Within HSE06, Si on O's site in bixbyite In2O3 (Ia-3) (charge +4, Si relaxed off the site, like an interstitial beside a vacancy) is found to have an interatomic distance between Si and the 4th nearest of the indium atoms neighboring it or its starting position of 4.78 Å and a stretching constant k(Si–In) for the 4th nearest In among atoms neighboring Si or its starting site of 0.3 eV/Å².

gaseous GeCl2(NCMe) (name: (acetonitrile)dichlorogermanium) was studied in G0W0@ωB97X-D3(BJ)//ωB97X-D3(BJ) (remark: not checked against measurements), where its binding energy of occupied level 12 counted down from the HOMO, degenerate levels counted once equals 23.5 eV, its binding energy of occupied level 13 counted down from the HOMO, degenerate levels counted once equals 24.3 eV, its binding energy of occupied level 14 counted down from the HOMO, degenerate levels counted once equals 26.0 eV and its binding energy of occupied level 15 counted down from the HOMO, degenerate levels counted once equals 29.9 eV.

A Nb-on-Si substitution in zinc-blende SiGe (an ordered alloy, charge -1, spin 1, about Td symmetry, nucleus: Nb with 4 Ge at 2.53 Å, part of the defect and with the most spin) was studied in r2SCAN on HSE06 geometries, where its integrated spin magnetization in the atom's Voronoi volume equals 1.507 electrons.

the gas-phase protolysis Co(EtCp)2 + N2H4 → Co(NH2NH)(EtCp) + EtCpH (EtCpH: 1-ethylcyclopentadiene) was studied in ωB97M-V//ωB97X-D3(BJ), where its transmission coefficient κ (Eckart tunneling, highest TS, 100 °C) equals 1.2, its transmission coefficient κ (Eckart tunneling, highest TS, 200 °C) equals 1.1, its transmission coefficient κ (Eckart tunneling, highest TS, 300 °C) equals 1.1 and its transmission coefficient κ (Eckart tunneling, highest TS, 400 °C) equals 1.1.

The band of the antisymmetric Si-C stretch of C bonded to four Si (mixed with the rock of SiH3 bonded to C; one mode per cell) at the reacting site after the step SiH4(g) → SiH3* + H* (at the two atoms of one dimer (bare Si and bare C)) on Si(001)-2×1 surface without adsorbates (2.4 nm² cell) was studied in r2SCAN+rVV10 (remark: not checked against measurements; the structure has an imaginary mode, so may not be a minimum; the product may have lower forms), where its IR intensity per cell with the field normal to the surface equals 0.0 km/mol.

Within r²SCAN, orthorhombic Au$_3$Hf (Pmmn) (with the a axis shorter than b) (remark: not checked against measurements) is found to have a squared Drude plasma frequency (ħω_p)² along a of 20.9 eV², a (ħω_p,b)² of 34.2 eV² and a squared Drude plasma frequency (ħω_p)² along c of 13.7 eV².

Within PBEsol on HSE06 geometries, vanadium (V, which isn't a vacancy) on Al's site in alpha-Al2O3 (R-3c) (charge +1, spin 1/2, about C1 symmetry, nucleus: Al with 6 O at 1.83 to 2.00 Å, 2.83 Å from the atom with the most spin) (remark: the sign means little, as η is near 1) is found to have an aluminum-27 nuclear quadrupole coupling eQV_zz/h of -1.94 MHz.

a shorted capacitor of polar (Pca21) Hf0.5Zr0.5O2 (001) between Si-ended CoSi2(001) electrodes (8 cation planes thick, ordered alloy, fluorite-type CoSi2 strained to fit the film, abrupt single-domain model, polarization counted from cubic fluorite, with 1/2 O added for each outermost cation at its top interface, at the bottom electrode) was studied in PBEsol with a finer k-mesh on r2SCAN+rVV10 geometries (remark: the same calculation in r2SCAN+rVV10 missed its lab check; the electrode is strained by up to 5.1%; includes any change in the interface's bonding), where its change in electron Schottky barrier height on polarization reversal (P away from minus toward the electrode) equals -0.25 eV.